r²SCAN predicts that Nb3Ta8 [C2/m, No. 12] (at a pressure of 1.5 GPa) has a longest Nb bond length in the first coordination shell of 2.864 Å and a (V − V0)/V0 of -0.750 %.

r²SCAN gives Nb2V9 [C2/m, No. 12] (at a pressure of 9 GPa) a longest Nb bond length in the first coordination shell of 2.641 Å and a (V − V0)/V0 of -4.347 %.

r²SCAN gives NbAs2 [C2/m] (+1.2% biaxial strain in the (001) plane) a longest Nb bond length in the first coordination shell of 3.456 Å and a strain along the (001) plane normal of -0.683 %.

r²SCAN gives CoNbPtRu [Pmmm, No. 47] ((001) in-plane biaxial strain of +3%) a longest Nb bond length in the first coordination shell of 2.737 Å and a strain along the (001) plane normal of -2.470 %.

r²SCAN predicts that GaNNb3 [Cmcm, No. 63] ((001) in-plane biaxial strain of -1.6%) has a longest Nb bond length in the first coordination shell of 2.181 Å and a strain along the (001) plane normal of 1.240 %.

r²SCAN predicts that NbNiGe [Pnma] (+1% biaxial strain in the (001) plane) has a longest Nb bond length in the first coordination shell of 3.429 Å and a strain along the (001) plane normal of -0.907 %.

r²SCAN gives Cu4NbTi4W3 [P-1, No. 2] (at a pressure of 5 GPa) a longest Nb bond length in the first coordination shell of 3.152 Å and a (V − V0)/V0 of -2.594 %.

HSE06 predicts that N-niobia ((100) in-plane biaxial strain of +1.5%) (remark: doubtful: the result may have an error that comes from the set-up or the analysis) has a longest Nb bond length in the first coordination shell of 2.298 Å.

r²SCAN predicts that N5Nb3TaV [Cm, No. 8] ((001) in-plane biaxial strain of -2%) has a longest Nb bond length in the first coordination shell of 2.292 Å and a strain along the (001) plane normal of 1.258 %.

r²SCAN predicts that GaNbO4 [C2/m] (+1.5% biaxial strain in the (001) plane) has a longest Nb bond length in the first coordination shell of 2.292 Å and a strain along the (001) plane normal of -1.000 %.

r²SCAN predicts that NbTa8V5 [Pm, No. 6] (uniaxial strain ε = -2% along [100]) has a longest Nb bond length in the first coordination shell of 2.865 Å and a ⟨ε⊥⟩ of 0.858 %.

r²SCAN gives Ge4Nb3Ti3 [Amm2, No. 38] ((001) in-plane biaxial strain of -1%) a longest Nb bond length in the first coordination shell of 2.736 Å and a strain along the (001) plane normal of 0.714 %.

r2SCAN+D3(BJ) predicts that NbS6Sn2 [C2/m, No. 12] (uniaxial strain ε = +1.5% along [001]) has a longest Nb bond length in the first coordination shell of 2.500 Å and a ⟨ε⊥⟩ of -0.358 %.

r²SCAN predicts that Al9NbTi2 [C2/m, No. 12] ((001) in-plane biaxial strain of +3%) has a longest Nb bond length in the first coordination shell of 2.954 Å and a strain along the (001) plane normal of -1.603 %.

r²SCAN gives HfNb2P [Cmcm, No. 63] a longest Nb bond length in the first coordination shell of 3.175 Å.

r²SCAN predicts that NbO8Sc2Ta [Pnc2, No. 30] ((001) in-plane biaxial strain of +1.2%) has a longest Nb bond length in the first coordination shell of 2.157 Å and a strain along the (001) plane normal of -0.979 %.

r2SCAN+D3(BJ) predicts that MoNb2S8Ti [Imm2, No. 44] (at a pressure of 1.5 GPa) has a longest Nb bond length in the first coordination shell of 2.459 Å and a (V − V0)/V0 of -3.091 %.

r²SCAN predicts that Nb3Si2Zr [Fmm2, No. 42] ((010) in-plane biaxial strain of +1%) has a longest Nb bond length in the first coordination shell of 3.385 Å and a strain along the (010) plane normal of -0.670 %.

r²SCAN predicts that Mo3Nb3W [Fmm2, No. 42] (uniaxial strain ε = -2.25% along [010]) has a longest Nb bond length in the first coordination shell of 3.317 Å and a ⟨ε⊥⟩ of 0.817 %.

r²SCAN gives Ge4NbTa2Ti3 [Amm2, No. 38] ((001) in-plane biaxial strain of -1%) a longest Nb bond length in the first coordination shell of 2.732 Å and a strain along the (001) plane normal of 0.722 %.

r²SCAN gives CrB-type niobium monoboride [Cmcm, No. 63] ((010) in-plane biaxial strain of +1%) a longest Nb bond length in the first coordination shell of 2.576 Å and a strain along the (010) plane normal of -0.447 %.

r²SCAN predicts that Mo3Nb3W2 [Immm, No. 71] ((001) in-plane biaxial strain of +2%) has a longest Nb bond length in the first coordination shell of 3.266 Å and a strain along the (001) plane normal of -1.846 %.

r²SCAN predicts that monoclinic niobium(IV) telluride (uniaxial strain ε = +1.5% along [010]) has a longest Nb bond length in the first coordination shell of 2.930 Å and a ⟨ε⊥⟩ of -0.438 %.

r²SCAN predicts that B4Nb3 [Immm, No. 71] ((010) in-plane biaxial strain of +1.6%) has a longest Nb bond length in the first coordination shell of 2.626 Å and a strain along the (010) plane normal of -1.010 %.

r²SCAN predicts that NbRu4Al3 [Cmmm] (+0.8% biaxial strain in the (100) plane) has a longest Nb bond length in the first coordination shell of 3.084 Å and a strain along the (100) plane normal of -0.530 %.

r²SCAN predicts that C4HfMoNb2 [C2/m, No. 12] (uniaxial strain ε = +0.75% along [001]) has a longest Nb bond length in the first coordination shell of 2.298 Å and a ⟨ε⊥⟩ of -0.190 %.

r²SCAN predicts that NbSn3S5Se3 [Cm] (at 0.5 GPa) has a longest Nb bond length in the first coordination shell of 2.786 Å and a (V − V0)/V0 of -1.263 %.

r²SCAN predicts that NbP2 [C2/m] (-3% biaxial strain in the (010) plane) has a longest Nb bond length in the first coordination shell of 3.364 Å and a strain along the (010) plane normal of 2.163 %.

r²SCAN gives Hf3NbO8 [Cmmm] (-1% uniaxial strain along [001]) a longest Nb bond length in the first coordination shell of 2.179 Å and a ⟨ε⊥⟩ of 0.385 %.

r²SCAN gives NbV5 [Cmmm] (-1% biaxial strain in the (001) plane) a longest Nb bond length in the first coordination shell of 3.067 Å and a strain along the (001) plane normal of 1.062 %.

HSE06 predicts that fergusonite yttrium orthoniobate ((010) in-plane biaxial strain of -1.5%) has a longest Nb bond length in the first coordination shell of 1.907 Å and a strain along the (010) plane normal of 1.123 %.

r²SCAN predicts that CuIrNbRu [Pmmm, No. 47] has a longest Nb bond length in the first coordination shell of 2.802 Å.